Computed values

CrScSr₃O₆ [R3̄c, #167] (temperature: 300) was studied in Boltzmann equation in PET-OMat, on a structure that the potential relaxed and DFT didn't (remark: without scattering by spins), where its lattice thermal conductivity along b at 300 K by the Boltzmann equation in a learned potential equals 4.20 W/(m K) and its lattice thermal conductivity along c at 300 K by the Boltzmann equation in a learned potential equals 9.35 W/(m K).

V₂Si₄O₁₁ [P1̄, #2] (temperature: 300) was studied in Boltzmann equation in PET-OMat, on a structure that the potential relaxed and DFT didn't (remark: without scattering by spins), where its lattice thermal conductivity along b at 300 K by the Boltzmann equation in a learned potential equals 1.82 W/(m K) and its lattice thermal conductivity along c at 300 K by the Boltzmann equation in a learned potential equals 1.69 W/(m K).

Fe₈Co₃ZnO₁₆ [P4̄m2, #115] (temperature: 300) was studied in Boltzmann equation in PET-OMat, on a structure that the potential relaxed and DFT didn't (remark: without scattering by spins), where its lattice thermal conductivity along b at 300 K by the Boltzmann equation in a learned potential equals 18.58 W/(m K) and its lattice thermal conductivity along c at 300 K by the Boltzmann equation in a learned potential equals 20.93 W/(m K).

Within Boltzmann equation in PET-OMat, on a structure that the potential relaxed and DFT didn't, WMnO₄ [P2/c, #13] (temperature: 300) (remark: without scattering by spins) is found to have a lattice thermal conductivity along b at 300 K by the Boltzmann equation in a learned potential of 3.86 W/(m K) and a lattice thermal conductivity along c at 300 K by the Boltzmann equation in a learned potential of 7.39 W/(m K).

Within Boltzmann equation in PET-MAD, on a structure that the potential relaxed and DFT didn't, Hg₄MgTe₅ [I4̄m2, #119] (temperature: 300) (remark: without scattering by electrons) is found to have a lattice thermal conductivity along b at 300 K by the Boltzmann equation in a learned potential of 1.09 W/(m K) and a lattice thermal conductivity along c at 300 K by the Boltzmann equation in a learned potential of 1.02 W/(m K).

Within Boltzmann equation in PET-MAD, on a structure that the potential relaxed and DFT didn't, La5B2N6 [C2/m] (temperature: 300) (remark: without scattering by electrons; metallic, and in good metals electrons carry most of the heat; the lattice part leaves out scattering by electrons, so may be too high) is found to have a lattice thermal conductivity along b at 300 K by the Boltzmann equation in a learned potential of 6.10 W/(m K) and a lattice thermal conductivity along c at 300 K by the Boltzmann equation in a learned potential of 5.51 W/(m K).

Within Boltzmann equation in PET-OMat, on a structure that the potential relaxed and DFT didn't, MnBaTeO₆ [P312, #149] (temperature: 300) (remark: without scattering by spins) is found to have a lattice thermal conductivity along b at 300 K by the Boltzmann equation in a learned potential of 6.27 W/(m K) and a lattice thermal conductivity along c at 300 K by the Boltzmann equation in a learned potential of 3.64 W/(m K).

spinel Ni₂GeO₄ (temperature: 300) was studied in Boltzmann equation in PET-OMat, on a structure that the potential relaxed and DFT didn't (remark: without scattering by spins), where its lattice thermal conductivity along b at 300 K by the Boltzmann equation in a learned potential equals 28.94 W/(m K) and its lattice thermal conductivity along c at 300 K by the Boltzmann equation in a learned potential equals 28.94 W/(m K).

VSnO₄ [I4₁md, #109] (temperature: 300) was studied in Boltzmann equation in PET-OMat, on a structure that the potential relaxed and DFT didn't (remark: without scattering by spins), where its lattice thermal conductivity along b at 300 K by the Boltzmann equation in a learned potential equals 8.09 W/(m K) and its lattice thermal conductivity along c at 300 K by the Boltzmann equation in a learned potential equals 10.83 W/(m K).

Within Boltzmann equation in PET-OMat, on a structure that the potential relaxed and DFT didn't, Cr₃P₂O₈ [P2₁/c, #14] (temperature: 300) (remark: without scattering by spins) is found to have a lattice thermal conductivity along b at 300 K by the Boltzmann equation in a learned potential of 4.17 W/(m K) and a lattice thermal conductivity along c at 300 K by the Boltzmann equation in a learned potential of 5.52 W/(m K).

Within Boltzmann equation in PET-OMat, on a structure that the potential relaxed and DFT didn't, calcite-type VBO₃ (temperature: 300) (remark: without scattering by spins) is found to have a lattice thermal conductivity along b at 300 K by the Boltzmann equation in a learned potential of 31.70 W/(m K) and a lattice thermal conductivity along c at 300 K by the Boltzmann equation in a learned potential of 29.24 W/(m K).

NiZnGeO₄ [P4₁22, #91] (temperature: 300) was studied in Boltzmann equation in PET-OMat, on a structure that the potential relaxed and DFT didn't (remark: without scattering by spins), where its lattice thermal conductivity along b at 300 K by the Boltzmann equation in a learned potential equals 15.93 W/(m K) and its lattice thermal conductivity along c at 300 K by the Boltzmann equation in a learned potential equals 17.57 W/(m K).

Within Boltzmann equation in PET-OMat, on a structure that the potential relaxed and DFT didn't, VGdO₄ [I4₁/amd, #141] (temperature: 300) (remark: without scattering by spins) is found to have a lattice thermal conductivity along b at 300 K by the Boltzmann equation in a learned potential of 5.30 W/(m K) and a lattice thermal conductivity along c at 300 K by the Boltzmann equation in a learned potential of 8.22 W/(m K). Experimentally, it has a thermal conductivity of 9.5 W/(m K) (single crystal, along c, undoped, approximate literature average).

Within Boltzmann equation in PET-OMat, on a structure that the potential relaxed and DFT didn't, VCuSbO₆ [Pc, #7] (temperature: 300) (remark: without scattering by spins) is found to have a lattice thermal conductivity along b at 300 K by the Boltzmann equation in a learned potential of 3.36 W/(m K) and a lattice thermal conductivity along c at 300 K by the Boltzmann equation in a learned potential of 3.71 W/(m K).

SrMnGe2O6 [C2/c] (temperature: 300) was studied in Boltzmann equation in PET-OMat, on a structure that the potential relaxed and DFT didn't (remark: without scattering by spins), where its lattice thermal conductivity along b at 300 K by the Boltzmann equation in a learned potential equals 3.08 W/(m K) and its lattice thermal conductivity along c at 300 K by the Boltzmann equation in a learned potential equals 4.08 W/(m K).

Within Boltzmann equation in PET-OMat, on a structure that the potential relaxed and DFT didn't, V₃CaO₈ [P2₁/m, #11] (temperature: 300) (remark: without scattering by spins) is found to have a lattice thermal conductivity along b at 300 K by the Boltzmann equation in a learned potential of 3.37 W/(m K) and a lattice thermal conductivity along c at 300 K by the Boltzmann equation in a learned potential of 1.91 W/(m K).